With r2SCAN meta-GGA, we obtain for a neutral oxygen-site vacancy in triclinic Hf7O16Zr in P-1, No. 2 a change of the net moment by a vacancy of 0.00 μB.